Calculated properties

Na3P(0001) (P63/mmc) covered by GeSb2Te4(0001) (R-3m) | r2SCAN+rVV10 with HSE06 band edges (remark: this method missed its lab check) | VBO (GeSb2Te4 − Na3P): -0.02 eV | CBO (GeSb2Te4 − Na3P): -1.06 eV
MgSiAs2(001) (I-42d) covered by AlInAs2(001) (P-4m2) [zincblende (100)], fit 2 | hybrid DFT (HSE06) (remark: not checked against measurements) | VBO (AlInAs2 − MgSiAs2): 0.14 eV
CuI(100) (F-43m) covered by ZnSnAs2(100) (I-42d), fit 2 | r2SCAN+rVV10 with dielectric-dependent hybrid r2SCAN band edges (remark: not checked against measurements) | VBO (ZnSnAs2 − CuI): 0.17 eV
SiO2(101) (I-42d) covered by P(010) (Cmce) | r2SCAN+rVV10 with HSE06 band edges | VBO (P − SiO2): 5.59 eV | CBO (P − SiO2): -1.84 eV
ZnSnP2(100) (I-42d) covered by InGaAs2(001) (P-4m2) [zincblende (100)], fit 2 | r2SCAN+rVV10 with dielectric-dependent hybrid r2SCAN band edges (remark: not checked against measurements) | VBO (InGaAs2 − ZnSnP2): 0.34 eV | CBO (InGaAs2 − ZnSnP2): -0.85 eV
RuGa2(001) (Fddd) covered by CaAgP(10-10) (P-62m) | r2SCAN+rVV10 with HSE06 band edges | VBO (CaAgP − RuGa2): -0.27 eV | CBO (CaAgP − RuGa2): -0.72 eV
Si3N4(10-10) (P63/m) covered by BiFeO3(11-20) (R3c) | r2SCAN+rVV10 with HSE06 band edges | VBO (BiFeO3 − Si3N4): -0.78 eV | CBO (BiFeO3 − Si3N4): -3.19 eV
MgGeP2(101) (I-42d) covered by CuAlSe2(101) (I-42d), fit 2 | r2SCAN+rVV10 with dielectric-dependent hybrid r2SCAN band edges (remark: this method missed its lab check) | VBO (CuAlSe2 − MgGeP2): 0.02 eV
InGaZnO4(11-20) (R3m) covered by SiO2(10-10) (P3221) | r2SCAN+rVV10 with HSE06 band edges | VBO (SiO2 − InGaZnO4): -0.54 eV | CBO (SiO2 − InGaZnO4): 4.33 eV
Bi2Te3(0001) (R-3m) covered by InGaZnO4(11-20) (R3m) | r2SCAN+rVV10 with HSE06 band edges | VBO (InGaZnO4 − Bi2Te3): -1.28 eV | CBO (InGaZnO4 − Bi2Te3): 1.62 eV
BiSe2(100) (C2/m) covered by ZnSb(010) (Pbca) | r2SCAN+rVV10 with HSE06 band edges | VBO (ZnSb − BiSe2): 0.47 eV | CBO (ZnSb − BiSe2): 0.34 eV
Pb2ZrTiO6(110) (I4mm) [perovskite (100)] covered by Sr3As4(110) (Fdd2) | r2SCAN+rVV10 with HSE06 band edges | VBO (Sr3As4 − Pb2ZrTiO6): 2.26 eV | CBO (Sr3As4 − Pb2ZrTiO6): 0.27 eV
Sb2TeSe2(0001) (R3m) covered by CdSe(10-10) (P63mc) | r2SCAN+rVV10 with HSE06 band edges (remark: this method missed its lab check) | VBO (CdSe − Sb2TeSe2): -0.57 eV | CBO (CdSe − Sb2TeSe2): 0.55 eV
SnS(100) (Pnma) covered by GaP(110) (F-43m) | r2SCAN+rVV10 with HSE06 band edges (remark: this method missed its lab check) | VBO (GaP − SnS): 0.08 eV
ZnSnAs2(100) (I-42d) covered by ZnGeAs2(100) (I-42d), fit 3 | r2SCAN+rVV10 (remark: not checked against measurements) | VBO (ZnGeAs2 − ZnSnAs2): -0.02 eV | CBO (ZnGeAs2 − ZnSnAs2): 0.30 eV
Zn3P2(101) (P42/nmc) covered by BiSe2(10-1) (C2/m) | r2SCAN+rVV10 with HSE06 band edges | VBO (BiSe2 − Zn3P2): -0.13 eV | CBO (BiSe2 − Zn3P2): -0.60 eV
6H SiC(0001)B covered by HfO2(111) (Fm-3m) | r2SCAN+rVV10 with HSE06 band edges | VBO (HfO2 − SiC): -4.04 eV | CBO (HfO2 − SiC): -1.52 eV
ZnSb(010) (Pbca) covered by ZnRh2O4(110) (Fd-3m) | r2SCAN+rVV10 with HSE06 band edges | VBO (ZnRh2O4 − ZnSb): -1.34 eV | CBO (ZnRh2O4 − ZnSb): 1.01 eV
AgGaSe2(101) (I-42d) covered by CdSnP2(101) (I-42d) | r2SCAN+rVV10 with HSE06 band edges (remark: this method missed its lab check) | VBO (CdSnP2 − AgGaSe2): 0.16 eV | CBO (CdSnP2 − AgGaSe2): -0.03 eV
GeTe(11-20) (R3m) covered by AgGaTe2(110) (I-42d) | r2SCAN+rVV10 with HSE06 band edges (remark: this method missed its lab check) | VBO (AgGaTe2 − GeTe): -0.57 eV | CBO (AgGaTe2 − GeTe): -0.12 eV
F-43m SiC(111)B on P21/m V2O5(001) | r2SCAN+rVV10 with HSE06 band edges | VBO (SiC − V2O5): 1.52 eV | CBO (SiC − V2O5): 0.91 eV
FeSe2(101) (Pnnm) covered by MgO(100) (Fm-3m) | r2SCAN+rVV10 with HSE06 band edges | VBO (MgO − FeSe2): -0.97 eV | CBO (MgO − FeSe2): 4.17 eV
Li3N(10-10) (P6/mmm) covered by Bi2Te2Se(0001) (R-3m) | r2SCAN+rVV10 with HSE06 band edges (remark: this method missed its lab check) | VBO (Bi2Te2Se − Li3N): -0.33 eV | CBO (Bi2Te2Se − Li3N): -2.09 eV
AgInS2(101) (I-42d) covered by ZnGeAs2(101) (I-42d), fit 2 | hybrid DFT (HSE06) (remark: this method missed its lab check) | VBO (ZnGeAs2 − AgInS2): 0.43 eV | CBO (ZnGeAs2 − AgInS2): 0.02 eV
ZnSnP2(101) (I-42d) covered by MgSiAs2(101) (I-42d), fit 2 | hybrid DFT (HSE06) (remark: not checked against measurements) | VBO (MgSiAs2 − ZnSnP2): -0.13 eV | CBO (MgSiAs2 − ZnSnP2): -0.10 eV
MgIn2S4(100) (Fd-3m) covered by GeS(001) (Pnma) | r2SCAN+rVV10 with HSE06 band edges (remark: this method missed its lab check) | VBO (GeS − MgIn2S4): 1.30 eV | CBO (GeS − MgIn2S4): 0.26 eV
PbSe(111) (Fm-3m) covered by BaTe2(100) (I4/mcm) | r2SCAN+rVV10 with HSE06 band edges (remark: this method missed its lab check) | VBO (BaTe2 − PbSe): -0.02 eV | CBO (BaTe2 − PbSe): 0.89 eV
P3121 GeO2(10-10) on P63/mmc BaNiO3(10-10) | r2SCAN+rVV10 with HSE06 band edges | VBO (GeO2 − BaNiO3): -0.59 eV | CBO (GeO2 − BaNiO3): 1.68 eV
I-42d ZnSnP2(110) on P-4m2 HgCdTe2(100) [zincblende (110)] | r2SCAN+rVV10 with HSE06 band edges (remark: this method missed its lab check) | VBO (ZnSnP2 − HgCdTe2): -0.08 eV
F-43m GaSb(100) on I-42d ZnSnAs2(100), fit 3 | r2SCAN+rVV10 with HSE06 band edges (remark: not checked against measurements) | VBO (GaSb − ZnSnAs2): 0.43 eV | CBO (GaSb − ZnSnAs2): 0.40 eV
La2O3(0001) (P-3m1) covered by ZnSe(111)A (F-43m) | r2SCAN+rVV10 with HSE06 band edges | VBO (ZnSe − La2O3): 2.04 eV | CBO (ZnSe − La2O3): -0.89 eV
R-3m Bi2Te3(0001) on F-43m GaN(110) | r2SCAN+rVV10 with HSE06 band edges | VBO (Bi2Te3 − GaN): 0.86 eV | CBO (Bi2Te3 − GaN): -2.06 eV